DFT results

r2SCAN+U predicts that BaSr11Fe8O24 (C2/m) has a volume of 14.0 Å³ per atom.
r2SCAN+rVV10 gives the (10-11) Ga₄Al₂SbAs₅ surface (P3m1, #156) a surface energy of 0.86 J/m².
r2SCAN predicts that Os₂TaAl (Fm-3m, #225) has a bulk modulus of 291 GPa.
r2SCAN predicts that Na4Al3Ge3O14H (Cc) (no spin) has a formation energy of -2.19 eV per atom.
HSE06 gives BeAl₄B₂O₁₀ (P-1, #2) a theoretical band gap of 7.99 eV.
r2SCAN+rVV10 predicts that RbZnH₂ (P4/mbm, #127) has a net magnetic moment of 0.00 μB per atom.
r2SCAN+rVV10 predicts that the (011) Sr₂BeSb₂ surface (Pmmn, #59) has a work function of 2.91 eV.
HSEsol predicts that (NH₄)₃LiSn₄F₁₂ (P1, #1) has a theoretical least direct gap of 4.92 eV, a theoretical band gap with spin-orbit coupling of 4.91 eV, a density of 3.20 g/cm³ and an energy above competing phases of 8 meV/atom.
r2SCAN+rVV10 gives Ba₂CeN₂ (C2/m, #12) a volume of 25.2 Å³ per atom.
HSE06 gives ordered Sr₀.₅Ca₀.₅Mg₂N₂ (C2/m, #12) a net magnetic moment of 0.00 μB per atom.
r2SCAN predicts that the (001) CsRuIr₂As₃ surface (C2, #5) has a surface energy of 0.23 J/m².
RPBE predicts that the (10-11) Ni₃(O₂)₄ surface (R-3, #148) (remark: relaxed again to a volume 8% larger than its try's) has an adsorption energy of H by RPBE of -1.57 eV, an adsorption energy of Cl by RPBE of 0.47 eV and an adsorption energy of H less that of Cl by RPBE of -2.04 eV.
revTPSS predicts that MgNi₈In₃N₂ (P2/m, #10) has a net magnetic moment of 0.00 μB per atom.
r2SCAN gives Ti₂Co₅Al (I4₁/amd, #141) a formation energy of -0.36 eV per atom.
r2SCAN+rVV10 predicts that CdBeS₂ (I-42d, #122) has a formation energy of -0.98 eV per atom.
r2SCANh predicts that Tb4As2Se3 (Cm) has a volume of 27.3 Å³ per atom.
r2SCAN predicts that Ca₂PN₃ (Cmce, #64) has a density of 3.38 g/cm³, an energy above competing phases of -228 meV/atom and a cohesive energy of 4.98 eV/atom.
r2SCAN+rVV10 gives AgGa₁₅O₁₆F₁₆ (C2, #5) (spin polarization neglected) a density of 5.55 g/cm³ and a cohesive energy of 4.58 eV/atom.
r2SCAN gives the (11-26) CuNO₃ surface (R-3c, #167) (remark: may be polar) a surface energy of 0.29 J/m².
PBEsol gives Hf₂In₄Sn (P4/mbm, #127) a formation energy of -0.23 eV per atom.
r2SCAN predicts that AlIr2O6 (C2/m) has a shear modulus of 120 GPa and a Young's modulus of 312 GPa.
HSE06 predicts that Ag2CdGeSe4 (Pmn21) has a theoretical band gap of 0.97 eV.
HSE06 predicts that SrFeO4 (I41/amd) has a theoretical band gap of 3.25 eV.
r2SCAN gives Sr₁₅Co₂Sc₂Ti₆O₃₅ (P-1, #2) a density of 5.07 g/cm³ and a cohesive energy of 5.97 eV/atom.